Within PET-OMAD-S (machine-learned potential), a WMoSi$_{4}$(110) slab (space group P4/mmm, No. 123) (6.8 Å thick film) is found to have a γ$_{surf}$ of 2.2 J/m².

Measurements on the (110) surface of InAs (F-43m) find a surface energy of 0.43 J/m² (single crystal, (110) face, indentation). Within r²SCAN, a zinc-blende InAs(110) slab (space group F-43m, No. 216) (6.6 Å thick film) (remark: doubtful: it includes the strain energy of another functional's geometry) is found to have a γ$_{surf}$ of 0.6 J/m².

Measurements on the (001) surface of NaBr (Fm-3m) find a surface energy of 0.178 J/m² ((001) face, extrapolated to 0 K, cleavage or contact angle). Within PBE, a B1 NaBr(001) slab (5.9 Å thick film) (remark: doubtful: it includes the strain energy of another functional's geometry) is found to have a γ$_{surf}$ of 0.1 J/m².

Within PET-OMat-S+D3(BJ) (machine-learned potential), the (11-20) surface of HgZn2Te3 (space group P3m1) (4.4 Å film) is found to have a γ$_{surf}$ of 0.3 J/m².

Within LDA, an anti-rutile Ti$_{2}$N(001) slab (4.5 Å thick film) (remark: doubtful: it includes the strain energy of another functional's geometry) is found to have a γ$_{surf}$ of 3.1 J/m².

Within PET-MAD-S 1.6 (machine-learned potential), a Sr$_{2}$PdO$_{3}$(100) slab (space group Immm, No. 71) (3.6 Å thick film) is found to have a γ$_{surf}$ of 1.0 J/m².

Within SevenNet-0 (machine-learned potential), the (10-10) surface of alpha-NiS (space group P63/mmc) (12.0 Å film) is found to have a γ$_{surf}$ of 0.1 J/m².

a hexagonal NiSb(10-10) slab (13.8 Å thick film) was studied in PET-OMat-S (machine-learned potential), where its γ$_{surf}$ equals 0.9 J/m².

Within PET-OMat-S (machine-learned potential), a Ga$_{2}$AlPAs$_{2}$(010) slab (space group Imm2, No. 44) (6.0 Å thick film) is found to have a γ$_{surf}$ of 0.6 J/m².

an YSc$_{2}$N$_{3}$(010) slab (space group C2/m, No. 12) (4.9 Å thick film) was studied in RPBE (remark: doubtful: it includes the strain energy of another functional's geometry), where its γ$_{surf}$ equals 2.4 J/m².

Within SevenNet-0+D3(BJ) (machine-learned potential), a beta-TaNO(001) slab (7.7 Å thick film) is found to have a γ$_{surf}$ of 1.9 J/m².

Within PBE, the (100) surface of Cu3BrI2 (space group Imm2) (4.2 Å film) is found to have a γ$_{surf}$ of 0.1 J/m².